First-principles data

| Crystal | Case | Method | Highest single-atom vibrational wavenumber with all other atoms frozen [cm-1] | Middle principal Einstein frequency of the atom with the rest of the lattice held fixed [cm-1] | Einstein-oscillator wavenumber ν̃_E for one atom vibrating along its axis of smallest force constant in an otherwise rigid lattice [cm-1] |
|---|---|---|---|---|---|
| sinoite (disilicon dinitride oxide) | oxygen-vacancy pair (O_{N}–V_{Si}), charge -3, C1 symmetry, atom: the defect's O, with 2 Si as neighbours | r2SCAN meta-GGA | 1052 | 369 | 291 |